With mBEEF, we obtain for Nb₃Ta₅Si₆ (Amm2) (remark: doubtful: it includes the strain energy of another functional's geometry) a mixing energy relative to Nb₄Si₃ and Ta₄Si₃ in the I4/mmm structure of 0.044 meV atom⁻¹.